Simulation summary

We ran binary-encounter-Bethe (BEB) theory on G0W0 levels//ωB97X-D3(BJ) on gaseous Si(O)H2 (name: dihydridooxosilicon) (remark: not checked against measurements) and found that its electron-impact ionization rate coefficient (Maxwellian electrons, kT = 2 eV) is 9.3e-17 m³/s, its electron-impact ionization rate coefficient (Maxwellian electrons, kT = 3 eV) is 9.2e-16 m³/s, its electron-impact ionization rate coefficient (Maxwellian electrons, kT = 5 eV) is 6.8e-15 m³/s and its electron-impact ionization rate coefficient (Maxwellian electrons, kT = 10 eV) is 3.8e-14 m³/s.
We ran binary-encounter-Bethe (BEB) theory on G0W0 levels//ωB97X-D3(BJ) on gaseous TiCl3(NSi2H6) (name: trichloro(disilylamido)titanium) (remark: not checked against measurements) and found that its electron-impact ionization rate coefficient (Maxwellian electrons, kT = 2 eV) is 4.1e-16 m³/s, its electron-impact ionization rate coefficient (Maxwellian electrons, kT = 3 eV) is 4.2e-15 m³/s, its electron-impact ionization rate coefficient (Maxwellian electrons, kT = 5 eV) is 3.1e-14 m³/s and its electron-impact ionization rate coefficient (Maxwellian electrons, kT = 10 eV) is 1.7e-13 m³/s.
When gaseous Co(O2CH) (name: (formato)cobalt) is calculated with binary-encounter-Bethe (BEB) theory on G0W0 levels//ωB97X-D3(BJ) (remark: not checked against measurements), the electron-impact ionization rate coefficient (Maxwellian electrons, kT = 2 eV) is 3.8e-16 m³/s, the electron-impact ionization rate coefficient (Maxwellian electrons, kT = 3 eV) is 2.5e-15 m³/s, the electron-impact ionization rate coefficient (Maxwellian electrons, kT = 5 eV) is 1.4e-14 m³/s and the electron-impact ionization rate coefficient (Maxwellian electrons, kT = 10 eV) is 6.6e-14 m³/s.
When gaseous NbF4(OiPr) (name: tetrafluoro(isopropoxo)niobium) is calculated with binary-encounter-Bethe (BEB) theory on Hartree-Fock orbitals with an ωB97M-V threshold (remark: not checked against measurements), the electron-impact ionization rate coefficient (Maxwellian electrons, kT = 2 eV) is 6.1e-17 m³/s, the electron-impact ionization rate coefficient (Maxwellian electrons, kT = 3 eV) is 8.5e-16 m³/s, the electron-impact ionization rate coefficient (Maxwellian electrons, kT = 5 eV) is 8.8e-15 m³/s and the electron-impact ionization rate coefficient (Maxwellian electrons, kT = 10 eV) is 6.7e-14 m³/s.
We ran binary-encounter-Bethe (BEB) theory on G0W0 levels//ωB97X-D3(BJ) on gaseous AgCl(C2H4) (name: chloro(ethylene)silver) (remark: not checked against measurements) and found that its electron-impact ionization rate coefficient (Maxwellian electrons, kT = 2 eV) is 5.1e-16 m³/s, its electron-impact ionization rate coefficient (Maxwellian electrons, kT = 3 eV) is 3.8e-15 m³/s, its electron-impact ionization rate coefficient (Maxwellian electrons, kT = 5 eV) is 2.3e-14 m³/s and its electron-impact ionization rate coefficient (Maxwellian electrons, kT = 10 eV) is 1.1e-13 m³/s.
We ran binary-encounter-Bethe (BEB) theory on G0W0 levels//ωB97X-D3(BJ) on gaseous La(SH) (name: (sulfanyl)lanthanum) (remark: not checked against measurements; spin-contaminated) and found that its electron-impact ionization rate coefficient (Maxwellian electrons, kT = 2 eV) is 4.9e-15 m³/s, its electron-impact ionization rate coefficient (Maxwellian electrons, kT = 3 eV) is 1.8e-14 m³/s, its electron-impact ionization rate coefficient (Maxwellian electrons, kT = 5 eV) is 5.7e-14 m³/s and its electron-impact ionization rate coefficient (Maxwellian electrons, kT = 10 eV) is 1.6e-13 m³/s.
We ran binary-encounter-Bethe (BEB) theory on G0W0 levels//ωB97X-D3(BJ) on gaseous RhCp(CO)(py) (name: carbonyl(cyclopentadienyl)(pyridine)rhodium) (remark: not checked against measurements) and found that its electron-impact ionization rate coefficient (Maxwellian electrons, kT = 2 eV) is 2.9e-15 m³/s, its electron-impact ionization rate coefficient (Maxwellian electrons, kT = 3 eV) is 1.5e-14 m³/s, its electron-impact ionization rate coefficient (Maxwellian electrons, kT = 5 eV) is 6.8e-14 m³/s and its electron-impact ionization rate coefficient (Maxwellian electrons, kT = 10 eV) is 2.9e-13 m³/s.
We ran binary-encounter-Bethe (BEB) theory on Hartree-Fock orbitals with an ωB97M-V threshold on gaseous CoCl2(NMe3) (name: dichloro(trimethylamine)cobalt) (remark: not checked against measurements) and found that its electron-impact ionization rate coefficient (Maxwellian electrons, kT = 2 eV) is 3.1e-16 m³/s and its electron-impact ionization rate coefficient (Maxwellian electrons, kT = 3 eV) is 2.9e-15 m³/s.